| compound | case | method | remark | result |
|---|---|---|---|---|
| anion-substituted WZ ZnO ([Se] = 8.33% of anions) | Zn48O44Se4 periodic cell, no epitaxial constraint, relaxed lattice, free of domain walls | r2SCAN+rVV10 | not checked against measurements | piezoelectric constant e33 1.26 C/m²; piezoelectric constant e31 -0.59 C/m²; piezoelectric constant e15 -0.49 C/m²; piezoelectric constant e31,f of a clamped film -1.21 C/m² |
| wurtzite GaN co-doped with Mg (12.5% of cation sites) and Si (12.5% of cation sites) | fully relaxed, single Ga36Mg6Si6N48 SQS, single domain | GGA-PBEsol | not checked against measurements | piezoelectric constant e33 0.86 C/m²; piezoelectric constant e31 -0.44 C/m²; piezoelectric constant e15 -0.30 C/m²; piezoelectric constant e31,f of a clamped film -0.67 C/m² |
| polar orthorhombic Hf0.5Zr0.5O2 (space group 29) with cation-site Ga at 12.5% and compensating O vacancies on 3.12% of the O sublattice | cell and ions relaxed to zero stress, single Hf14Zr14Ga4O62 SQS cell, single-domain state, 1 along the long axis, 3 along P measured from the fluorite phase | HSE06 | not checked against measurements; the polar phase is strongly distorted | piezoelectric constant e33 -1.33 C/m²; piezoelectric constant e31 -1.70 C/m²; piezoelectric constant e32 -1.52 C/m²; piezoelectric constant e15 -0.18 C/m²; piezoelectric constant e24 0.47 C/m² |
| wurtzite GaN with Sc on 58.3% of the cation sites | stress-free, one quasi-random Sc28Ga20N48 cell, single domain | r²SCAN | not checked against measurements | piezoelectric constant e33 3.59 C/m²; piezoelectric constant e31 -0.69 C/m²; piezoelectric constant e15 -0.11 C/m²; piezoelectric constant e31,f of a clamped film -4.87 C/m² |
| wurtzite Al0.83Sc0.17N with In on 2.08% of the cation sites | stress-free, one quasi-random Al39Sc8InN48 cell, single domain | LDA | not checked against measurements | piezoelectric constant e33 2.06 C/m²; piezoelectric constant e31 -0.73 C/m²; piezoelectric constant e15 -0.34 C/m²; piezoelectric constant e31,f of a clamped film -1.71 C/m² |
| polar orthorhombic (Pca2_1) Hf0.5Zr0.5O2, Y on 6.25% of cation sites, Ce on 3.12% of cation sites, compensating O vacancies on 1.56% of O sites | cell and ions relaxed to zero stress, single Zr15Hf14Y2CeO63 SQS cell, single-domain state, 1 along the long axis, 3 along P measured from the fluorite phase | HSE06 | not checked against measurements | piezoelectric constant e33 -1.15 C/m²; piezoelectric constant e31 -1.49 C/m²; piezoelectric constant e32 -1.45 C/m²; piezoelectric constant e15 -0.20 C/m²; piezoelectric constant e24 0.58 C/m² |
| polar orthorhombic (Pca21) HfO2 with Gd on 12.5% of the cation sites and compensating vacancies on 3.12% of the O sites | (001) film at +2% biaxial strain, one quasi-random Hf28Gd4O62 cell, single domain, axis 1 the long one and 3 along the polarization as counted from fluorite | r2SCAN+rVV10 | not checked against measurements | piezoelectric constant e33 -2.27 C/m²; piezoelectric constant e31 -3.50 C/m²; piezoelectric constant e32 -2.25 C/m²; piezoelectric constant e15 -0.61 C/m²; piezoelectric constant e24 0.39 C/m² |
| wurtzite AlN containing 6.25 at.% boron relative to total cations | fully relaxed, single Al45B3N48 SQS, single domain | r2SCAN+rVV10 | not checked against measurements | piezoelectric constant e33 1.43 C/m²; piezoelectric constant e31 -0.55 C/m²; piezoelectric constant e15 -0.26 C/m²; piezoelectric constant e31,f of a clamped film -0.95 C/m² |